[optB88-vdW//r2SCAN+rVV10] Si3N4 (amorphous, 4.3 F and 4.3 NH per nm² of surface), inhibitor layer of aniline (bound by aniline → C6H6N* + H*, opening a bond of the surface), simulation cell cross-section 1.16 nm² (remark: r2SCAN+rVV10 missed its lab check on layers' densities and losses; one patch of a glass that a learned potential made; the slab has a lower form; this layer may not form): reaction energy per added molecule (from 0 to 0.9 per nm²) = -1.51 eV, reaction energy per added molecule (from 0.9 to 1.7 per nm²) = -1.35 eV, reaction energy per added molecule (from 1.7 to 2.6 per nm²) = -1.25 eV, reaction energy per added molecule (from 2.6 to 3.4 per nm²) = -1.13 eV, reaction energy per added molecule (from 3.4 to 4.3 per nm²) = -0.67 eV
[BEEF-vdW on rev-vdW-DF2 geometries] bare monoclinic HfO2(001) substrate, ordered monolayer of the carboxylic acid C5H10O2 (R-COOH → RCOO* + H*, R = butyl, H* on a surface anion) (remark: not checked against measurements; a small difference, which magnifies errors; at one density or more, includes a rearrangement of the surface): reaction energy per added molecule (on going from 2.53 to 3.79 per nm², negative if favourable) = -1.0 eV